Calculated properties

[DFT-r2SCAN] CoRhAs(1 1 2) in No. 62: work function Φ = 4.68 eV
[DFT-r2SCAN] BaAgZn in P-6m2: electron-phonon resistivity at 300 K = 24.2 micro-ohm cm
[r²SCAN+rVV10] BaSe3(1 0 1) in No. 113: ionization energy = 4.78 eV
[r²SCAN+rVV10 with the gap of HSE06, with independent particles] spinel Sn3N4, gap: HSE06, wavelength: 193, period: 100, width: 30, height: 100: film refractive index at 193 nm = 2.87, extinction coefficient k of the film at 193 nm = 0.97
[DFT-r2SCAN] LiCaZn in C2/m, (001) surface: γ_surf = 0.59 J/m²
[r²SCANh] AgMg2AlTe4 in No. 121: E_form = -0.79 eV per atom
[the Bethe-Salpeter equation for an X-ray absorption spectrum (on r²SCAN's bands)] Rb2WO4 in No. 12 (remark: at one of O's 3 sites): Bethe–Salpeter O 1s photoabsorption cross section at the lowest-energy peak = 3.31 Mb
[DFT-r2SCAN] Sr2Pd4P3 in No. 119: calculated bandgap = 0.00 eV
[r²SCAN+U] Ti3O3N2 in Cmcm: mean atomic volume = 11.5 Å3/atom
[DFT-r2SCAN] In3GaN4 in Cm, (111) surface (remark: may be polar): γ_surf = 1.62 J/m²
[DFT-r2SCAN] Mg2Si2SbP3 in No. 5: r2SCAN-BTE phonon thermal conductivity at 300 K, maximised over all directions = 14.59 W/m·K
[PBEsol+DMFT at 600 K with no U on the anions, paramagnetic, from the conductivity under 0.5 eV] Co2ZrO6 in No. 162, double counting: following, bands: pbesol, kelvin: 600, wavelength: 5000: plasma energy ħω_p from σ_1(ω) below 0.5 eV in dynamical mean-field theory = 2.40 eV